WTeSe (space group P63mc) was studied in r2SCAN+rVV10, where its modulus of rigidity (G) equals 36 GPa and its modulus of elasticity equals 86 GPa.
Within r2SCAN+D4, LiB26N26 (space group P-1, No. 2) is found to have a modulus of rigidity (G) of 101 GPa and a modulus of elasticity of 244 GPa.
the niobium palladium sulfide Nb2PdS4 (space group R-3m, No. 166) was studied in r2SCAN+rVV10, where its modulus of rigidity (G) equals 35 GPa and its modulus of elasticity equals 90 GPa.
Within r2SCAN+rVV10, the thallium titanium oxide Tl2TiO5 (space group Pnma, No. 62) is found to have a modulus of rigidity (G) of 43 GPa and a modulus of elasticity of 116 GPa.
Within r2SCAN+rVV10, YPtSb (space group F-43m) is found to have a modulus of rigidity (G) of 54 GPa and a modulus of elasticity of 140 GPa.
Within r2SCAN+rVV10, NaLi2As (space group Fm-3m) is found to have a modulus of rigidity (G) of 30 GPa and a modulus of elasticity of 71 GPa.
Within r2SCAN+rVV10, Cs2GeTeSe2 (space group C2/m, No. 12) is found to have a modulus of rigidity (G) of 6 GPa and a modulus of elasticity of 16 GPa.
Within PBEsol, Rb2Ir2Pt2GeSiAs2 (space group C2, No. 5) is found to have a modulus of rigidity (G) of 35 GPa and a modulus of elasticity of 87 GPa.